Calculated properties

formula & space group & functional & remark & atomic volume [Å^3/atom] \\
\hline
La$_{3}$Co$_{2}$Ni$_{4}$ & C2/m & r²SCAN+rVV10 & - & 18.6 \\
MgZn2SnSe4 & I-42m & r²SCAN & - & 26.9 \\
Pd$_{5}$AuIn$_{2}$ & I4/mmm & PET-OMAD-S (machine-learned potential) & - & 15.9 \\
Ti6WAl5 & Cmmm & PBEsol & - & 15.8 \\
GaAl$_{4}$InP$_{3}$Sb$_{3}$ & Pm & TM & doubtful: the cell isn't fully relaxed & 25.0 \\
Hf$_{2}$Zr$_{2}$C$_{3}$ & P$\bar{1}$ & r²SCAN & - & 14.6 \\
HgZn2S3 & Fdd2 & Stillinger-Weber (force field) & - & 21.5 \\
Ta$_{4}$CoIr$_{3}$Ge$_{4}$ & Pm & PET-OMat-S (machine-learned potential) & - & 15.4 \\
Sc$_{4}$Ag$_{2}$ZnCd & C2/m & PBEsol & - & 19.5 \\
HfNbNiGe$_{2}$ & C2/m & PBEsol & - & 15.4 \\
Mg$_{4}$Pd$_{5}$Cu & P4/mmm & PBEsol & - & 14.9 \\
CuZnAs & P$\bar{3}$m1 & PBEsol & - & 16.7 \\
HfAuAl & P-6m2 & r²SCAN-L & - & 18.0 \\
WIrO$_{4}$ & Cmmm & r²SCAN & - & 11.1 \\
BaSrNiPtPb$_{6}$ & Amm2 & r²SCAN & - & 28.7 \\
MgAgInS$_{3}$ & Cm & PBEsol & - & 23.4 \\